Simulation summary

Formula; Space group; Method; m*_DOS (electrons) [m_0]; Effective density of states in the conduction band at 300 K [per cm³]; Spacing of the two lowest conduction bands in the spin channel of the CBM [eV]; Effective mass (holes) [m_0]; Valence-band density-of-states effective mass [m_0]; Valence-band effective DOS at 300 K [per cm³]
NiBr2; R-3m; r2SCAN+U+rVV10; 12; 1.1e+21; 0.13; 2.2; 5.4; 3.1e+20